Simulation summary

Task: estimate the DFT-PBE result for O6Sr2TiV [#123] (remark: doubtful: the smearing may have much effect on the result).
Answer: total magnetic moment per atom 0.1 μ_B/atom

Q: What does PBEsol+D3(BJ) give for a CdTe2Zn(11-20) slab [#160] (9.0 Å film)?
A: The calculated energy gap is 1.5 eV.

Task: estimate the DFT-PBE result for a Cu-on-Co substitution (CuCo) in Co2NiSi6 [#71] (25% Cu).
Answer: lattice parameter along the a axis 3.831 Å, b lattice parameter 5.408 Å, c-axis length 11.47 Å, average bond length at the dopant site (8 nearest neighbors) 2.398 Å and lattice volume change on a per-atom basis 2.208 %

Q: What does DFT-PBE give for AlAs2Ga2Sb [#1] (remark: doubtful: the gap is so narrow that the bands may be inverted)?
A: The hole effective mass (harmonic mean over directions) is 0.065 mₑ.

Task: estimate the DFT (LDA) result for an AsGa3P2(100) slab [#119] (5.8 Å film) (remark: doubtful: it includes the strain energy of another functional's geometry).
Answer: surface energy per unit area 1.0 J/m^2

Q: What does DFT-PBE give for an InSe(010) slab [#58] (22.2 Å film)?
A: The mean distance to the closest neighbouring atom is 2.701 Å, the film thickness measured between the outermost atomic centers is 19.32 Å and the minimum interatomic distance is 2.681 Å.

Q: What does DFT-PBE give for Ca2CdGe [#69]?
A: The incompressibility is 39 GPa.

Task: estimate the r2SCAN+D3(BJ) result for an As2Ga3Sb(100) slab [#119] (6.2 Å film).
Answer: electron affinity (EA) 4.8 eV

Task: estimate the DFT-PBEsol result for an Al3SiSnY2(010) slab [#8] (8.2 Å film).
Answer: work function φ 4.0 eV

Task: estimate the RPBE result for a MgMnN2(110) slab [#122] (6.4 Å film) (remark: doubtful).
Answer: electron affinity (EA) 3.6 eV

Q: What does DFT-PBEsol give for a rhombohedral Sb(0001) slab [#166] (18.4 Å film) (remark: doubtful: the k-mesh, or the interpolation on it, may be too coarse)?
A: The N(E) within ~0.2 eV of EF is 0.112 states/eV per atom.

Task: estimate the DFT-r2SCAN result for Ca3GeS [Imma].
Answer: Hill shear modulus 18.09 GPa, modulus of elasticity (Hill average) 47.26 GPa, Voigt-Reuss-Hill Poisson ratio ν_VRH 0.306, aggregate compressional wave velocity VP 4.966 km/s, transverse acoustic velocity vT in polycrystalline form 2.624 km/s and Debye temperature ΘD from the average sound velocity 286.1 K

Q: What does DFT-PBEsol give for Pt3Th [#194]?
A: The N(E) within ~0.4 eV of EF is 0.276 states/eV per atom, the Hill shear modulus is 49.78 GPa, the modulus of elasticity (Hill average) is 137.9 GPa, the C11 is 302.7 GPa, the C12 is 148.4 GPa and the C13 is 153.6 GPa.

Task: estimate the DFT-PBEsol result for the neutral Si vacancy (VSi) in GeN2OSi [#8] (30-atom cell).
Answer: average outward relaxation of the first-neighbor shell around the defect 0.091 Å and largest atomic shift in the host crystal 0.284 Å

Q: What does r2SCAN+D3(BJ) give for a neutral In vacancy in InGaP2 [R-3m] (28-atom cell)?
A: The N(E) within ~0.4 eV of EF is 0.495 states/eV per atom.

Task: estimate the DFT-PBE result for an α-quartz O2Si(0001) slab [#154] (5.5 Å film).
Answer: mean distance to the closest neighbouring atom 1.591 Å, film thickness measured between the outermost atomic centers 4.706 Å and minimum interatomic distance 1.533 Å

Q: What does DFT-PBEsol give for the (11-20) surface of PdAu [R-3m] (9.9 Å film)?
A: The mean distance to the closest neighbouring atom is 2.740 Å, the film thickness measured between the outermost atomic centers is 8.389 Å and the minimum interatomic distance is 2.697 Å.

Task: estimate the rSCAN result for a neutral Si vacancy in YRu2Si2 [I4/mmm] (25-atom cell, from the pure elements) (remark: doubtful: it includes the strain energy of another functional's geometry).
Answer: E_f 4.7 eV

Q: What does DFT-PBE give for a CoHfSi(110) slab [#216] (4.1 Å film)?
A: The N(E) within ~0.2 eV of EF is 0.917 states/eV per atom and the largest atomic spin magnetic moment is 0.000 μ_B.

Task: estimate the DFT-PBEsol result for BaO6Te2 [#63].
Answer: formation energy from the elements -1.6 eV per atom

Q: What does r2SCAN+D3(BJ) give for a neutral Te antisite on the Ge site (TeGe) in α-GaGeTe (24-atom cell, from the pure elements)?
A: The E_f is 1.7 eV.

Task: estimate the DFT-PBE result for a freestanding sheet of NbSe6Sn2.
Answer: work function φ 5.3 eV

Task: estimate the PBE+rVV10L result for a freestanding sheet of NbSSe [#6] (1 layer).
Answer: work function φ 5.8 eV

Task: estimate the HSE06@PBE result for an AlGa2Sb3(11-20) slab [#156] (8.8 Å film).
Answer: electron affinity (EA) 3.7 eV

Task: estimate the PBE+D3(BJ) result for a sheet of Bi3Se4 [R-3m] (2 layers).
Answer: mean distance to the closest neighbouring atom 2.906 Å, out-of-plane distance between the outermost atoms 22.51 Å and average interlayer spacing 12.50 Å

Q: What does DFT-PBEsol give for a Sb-on-Ti substitution (SbTi) (site 3 of 3) in HfO8Ti3 [#8] (11.1% Sb)?
A: The lattice parameter along the a axis is 10.56 Å, the b lattice parameter is 3.859 Å, the c-axis length is 7.677 Å, the average bond length at the dopant site (6 nearest neighbors) is 1.982 Å and the lattice volume change on a per-atom basis is 1.610 %.

Task: estimate the DFT-PBE result for Al3GaTi2Zr2 [#10].
Answer: mean nearest-neighbour (NN) distance of titanium for a coordination number of 12 2.928 Å and mean nearest-neighbour (NN) distance of zirconium for a coordination number of 12 2.928 Å

Q: What does HSE06@PBE give for MoSe2Te2W [#187]?
A: The calculated largest gap near EF is 0.841 eV and the calculated occupied-unoccupied gap is 0.841 eV.

Task: estimate the DFT-r2SCAN result for a Ge2Si(001) slab [#15] (6.5 Å film, hydrogen-capped).
Answer: calculated minimum direct energy gap 1.442 eV

Q: What does DFT-PBEsol give for a Pt(110) slab [#225] (5.6 Å film)?
A: The N(E) within ~0.2 eV of EF is 1.954 states/eV per atom.

Q: What does DFT-PBEsol give for a Bi2O2Te(101) slab [#139] (3.8 Å film)?
A: The ionization energy is 4.7 eV.

Q: What does r2SCAN+rVV10 give for a sheet of NiO8ICl [R3] (1 layer)?
A: The mean distance to the closest neighbouring atom is 1.644 Å, the out-of-plane distance between the outermost atoms is 6.745 Å and the lattice parameter along the a axis is 4.894 Å.